Simulation summary

We ran r2SCAN+rVV10//rev-vdW-DF2 on an atomic Ir adlayer on iridium (100) (slab area 1.19 × 10⁻¹⁴ cm² per cell) (remark: not checked against measurements) and found that its ΔEf per adsorbate at 0.8 nm^-2 vs. Ir(s), mean is 0.90 eV and its ΔEf per adsorbate at 13.4 nm^-2 vs. Ir(s), mean is -0.02 eV.
We ran r2SCAN+rVV10//rev-vdW-DF2 on a layer of atomically adsorbed C on θ-CuAl2(101) terminated by both Al and Cu (slab area 1.41 × 10⁻¹⁴ cm² per cell) (remark: not checked against measurements; the surface itself rearranges; lies above a mixture of thinner and denser layers in rev-vdW-DF2) and found that its integral formation energy per adsorbate at 2.1 nm⁻², CH4(g)/H2(g) references is 2.24 eV, its integral formation energy per adsorbate at 4.3 nm⁻², CH4(g)/H2(g) references is 2.19 eV and its integral formation energy per adsorbate at 6.4 nm⁻², CH4(g)/H2(g) references is 2.19 eV.